First-principles data

DFT-r2SCAN predicts that cobalt impurity diffusion along the Σ7 [-111](321) STGB of FCC copper (remark: this method missed its lab check) has an activation energy including any defect formation (along [-111]) of 1.09 eV, an activation energy including any defect formation (along [1-45]) of 1.09 eV, an activation energy in the easiest direction minus the bulk's of -0.89 eV and an activation energy in the easiest direction minus the bulk's, plus the segregation energy of -0.91 eV.